At the Meep, on r²SCAN level, TiWRe2 (space group R-3m) (gap: HSE06, wavelength: 413, period: 100, width: 30, height: 150) shows a WGP ER (λ = 413 nm) of 45.4 dB and a WGP transmittance at 413 nm of 67 %.